Calculated properties

formula & space group & method & net magnetization [μB per atom] \\
\hline
ScAl3C3 & Pnma & r2SCAN+rVV10 & 0.00 \\
Al$_{2}$Pd$_{2}$Ge & P-3m1 & DFT-r2SCAN & 0.00 \\